Calculated properties

* As3Te2Se [P-3m1, trigonal]: r2SCAN+D4 density 6.07 g/cm3, density of states at the Fermi level 0.042 per eV per atom
* Ta11LiSi24 [C2, monoclinic]: DFT-PBEsol density 8.64 g/cm3, energy relative to competing phases 26 meV atom⁻¹, density of states at the Fermi level 0.27 per eV per atom
* Ga3Zr10Sb3 [P-62m, hexagonal]: r2SCAN+rVV10 density 7.27 g/cm3, energy relative to competing phases 21 meV atom⁻¹, cohesive energy of the solid 5.55 eV per atom, density of states at the Fermi level 0.46 per eV per atom
* NiPb [P63/mmc]: DFT-r2SCAN density 11.83 g/cm3, energy relative to competing phases 72 meV atom⁻¹, cohesive energy of the solid 3.66 eV per atom, density of states at the Fermi level 0.52 per eV per atom